DFT results

Formula & Space group & Theory & Magnetic moment [μ_B/atom] \\
\hline
ordered GaSb$_{0.75}$As$_{0.25}$ & I$\bar{4}$2m, tetragonal & r²SCAN+rVV10 & 0.00 \\
CdIn4As4Te & I-4 & r²SCAN+rVV10 & 0.00 \\
As6 Cs2 Te1 & Cm, monoclinic & r²SCAN+rVV10 & 0.00 \\
Au1 Bi1 Nb6 & Cmcm, orthorhombic & r²SCAN & 0.00 \\